Calculated properties

In₃S₄ (P4̄3m, #215)
functional: HSE06
lowest Γ-point phonon frequency excluding acoustic modes (imaginary reported as negative): 63.25 cm⁻¹

SnB₂O₃F₂ (P31m, #157)
functional: PBEsol
lowest Γ-point phonon frequency excluding acoustic modes (imaginary reported as negative): 117.3 cm⁻¹
one-third of the trace of the high-frequency dielectric tensor: 3.498
n_avg (long-wavelength limit, mean over directions): 1.870
birefringence Δn (ne − no): -0.018